Compound	Symmetry	Functional	Result
TaRhS4	Pmn2_1	r2SCAN + spin-orbit coupling	valence spin splitting 1 meV; conduction spin splitting 0.00 meV; conduction spin splitting coefficient α 0.13 eV Å
Sr3PbS4	Pmmm	r2SCAN + spin-orbit coupling	valence spin splitting 0.00 meV; valence spin splitting coefficient α 0.00 eV Å; conduction spin splitting 0.00 meV; conduction spin splitting coefficient α 0.00 eV Å
Ba2V2O7	P-1	r2SCAN + spin-orbit coupling	valence spin splitting 0.00 meV; valence spin splitting coefficient α 0.00 eV Å; conduction spin splitting 0.00 meV; conduction spin splitting coefficient α 0.00 eV Å
Pd3As2S8	P-3m1	r2SCAN + spin-orbit coupling	valence spin splitting 0.00 meV; valence spin splitting coefficient α 0.00 eV Å; conduction spin splitting 0.00 meV; conduction spin splitting coefficient α 0.00 eV Å
C16H8S4Se4	P-1	r2SCAN + spin-orbit coupling	valence spin splitting 0.00 meV; valence spin splitting coefficient α 0.00 eV Å; conduction spin splitting 0.00 meV; conduction spin splitting coefficient α 0.00 eV Å
Cs2NaSbBr6	Fm-3m	r2SCAN + spin-orbit coupling	valence spin splitting 0.00 meV; valence spin splitting coefficient α 0.00 eV Å; conduction spin splitting 0.00 meV; conduction spin splitting coefficient α 0.00 eV Å
RhPoCl	C2/m	r2SCAN + spin-orbit coupling	valence spin splitting 0.00 meV; valence spin splitting coefficient α 0.00 eV Å; conduction spin splitting 0.00 meV; conduction spin splitting coefficient α 0.00 eV Å
KIBrF	R3m	r2SCAN + spin-orbit coupling	valence spin splitting 0.00 meV; conduction spin splitting 12 meV; conduction spin splitting coefficient α 0.15 eV Å
Ag7Hf6F31	R-3	r2SCAN + spin-orbit coupling	valence spin splitting 0.00 meV; valence spin splitting coefficient α 0.00 eV Å; conduction spin splitting 0.00 meV; conduction spin splitting coefficient α 0.00 eV Å
BaLaAs2Se6	P2_1/c	r2SCAN + spin-orbit coupling	valence spin splitting 0.00 meV; valence spin splitting coefficient α 0.00 eV Å; conduction spin splitting 0.00 meV; conduction spin splitting coefficient α 0.00 eV Å
K7Ag3O8	P1	r2SCAN + spin-orbit coupling	valence spin splitting 1 meV; conduction spin splitting 0.00 meV
Sr3In2O6	I4/mmm	r2SCAN + spin-orbit coupling	valence spin splitting 0.00 meV; valence spin splitting coefficient α 0.00 eV Å; conduction spin splitting 0.00 meV; conduction spin splitting coefficient α 0.00 eV Å
KIn2Sn2Br7	Imm2	r2SCAN + spin-orbit coupling	valence spin splitting 40 meV; valence spin splitting coefficient α 0.24 eV Å; conduction spin splitting 240 meV
barium tetraphosphate	P1	r2SCAN + spin-orbit coupling	valence spin splitting 3 meV; conduction spin splitting 0.00 meV
phase Pi (Al3Si2O7(OH)3)	-	r2SCAN + spin-orbit coupling	valence spin splitting 0.00 meV; valence spin splitting coefficient α 0.00 eV Å; conduction spin splitting 0.00 meV; conduction spin splitting coefficient α 0.00 eV Å
TlS2AtO8	C2/m	r2SCAN + spin-orbit coupling	valence spin splitting 0.00 meV; valence spin splitting coefficient α 0.00 eV Å; conduction spin splitting 0.00 meV; conduction spin splitting coefficient α 0.00 eV Å
CaNb2O6	P-31m	r2SCAN + spin-orbit coupling	valence spin splitting 0.00 meV; valence spin splitting coefficient α 0.00 eV Å; conduction spin splitting 0.00 meV; conduction spin splitting coefficient α 0.00 eV Å
Cs2CaCdBr6	P-3m1	r2SCAN + spin-orbit coupling	valence spin splitting 0.00 meV; valence spin splitting coefficient α 0.00 eV Å; conduction spin splitting 0.00 meV; conduction spin splitting coefficient α 0.00 eV Å
C4H12Cl2PdS2	P2_1/c	r2SCAN + spin-orbit coupling	valence spin splitting 0.00 meV; valence spin splitting coefficient α 0.00 eV Å; conduction spin splitting 0.00 meV; conduction spin splitting coefficient α 0.00 eV Å
La2MgPdO6	P2_1/c	r2SCAN + spin-orbit coupling	valence spin splitting 0.00 meV; valence spin splitting coefficient α 0.00 eV Å; conduction spin splitting 0.00 meV; conduction spin splitting coefficient α 0.00 eV Å
K11Cd2Sb5	P-1	r2SCAN + spin-orbit coupling	valence spin splitting 0.00 meV; valence spin splitting coefficient α 0.00 eV Å; conduction spin splitting 0.00 meV; conduction spin splitting coefficient α 0.00 eV Å
CsB5O6(OH)4·2H2O	C2/c	r2SCAN + spin-orbit coupling	valence spin splitting 0.00 meV; valence spin splitting coefficient α 0.00 eV Å; conduction spin splitting 0.00 meV; conduction spin splitting coefficient α 0.00 eV Å
Ba2RhNbO6	P63/mmc	r2SCAN + spin-orbit coupling	valence spin splitting 0.00 meV; valence spin splitting coefficient α 0.00 eV Å; conduction spin splitting 0.00 meV; conduction spin splitting coefficient α 0.00 eV Å
BaSr2Y6O12	P-6	r2SCAN + spin-orbit coupling	valence spin splitting 0.00 meV; conduction spin splitting 0.00 meV
molybdenum sulfide selenide	P-3m1	r2SCAN + spin-orbit coupling	valence spin splitting 0.00 meV; valence spin splitting coefficient α 0.00 eV Å; conduction spin splitting 0.00 meV; conduction spin splitting coefficient α 0.00 eV Å
C15H15N5O3Zn	P-1	r2SCAN + spin-orbit coupling	valence spin splitting 0.00 meV; valence spin splitting coefficient α 0.00 eV Å; conduction spin splitting 0.00 meV; conduction spin splitting coefficient α 0.00 eV Å
CsNa2Cu3P2	R-3m	r2SCAN + spin-orbit coupling	valence spin splitting 0.00 meV; valence spin splitting coefficient α 0.00 eV Å; conduction spin splitting 0.00 meV; conduction spin splitting coefficient α 0.00 eV Å
C14H4Br10	P-1	r2SCAN + spin-orbit coupling	valence spin splitting 0.00 meV; valence spin splitting coefficient α 0.00 eV Å; conduction spin splitting 0.00 meV; conduction spin splitting coefficient α 0.00 eV Å
K2TiBr4F2	C2/m	r2SCAN + spin-orbit coupling	valence spin splitting 0.00 meV; valence spin splitting coefficient α 0.00 eV Å; conduction spin splitting 0.00 meV; conduction spin splitting coefficient α 0.00 eV Å
K2PdP2S6	Pnma	r2SCAN + spin-orbit coupling	valence spin splitting 0.00 meV; valence spin splitting coefficient α 0.00 eV Å; conduction spin splitting 0.00 meV; conduction spin splitting coefficient α 0.00 eV Å
lithium hexafluoroplatinate(IV)	P4_2/mnm	r2SCAN + spin-orbit coupling	valence spin splitting 0.00 meV; valence spin splitting coefficient α 0.00 eV Å; conduction spin splitting 0.00 meV; conduction spin splitting coefficient α 0.00 eV Å
K3Ta3Si2O13	P-62m	r2SCAN + spin-orbit coupling	valence spin splitting 0.00 meV; conduction spin splitting 0.00 meV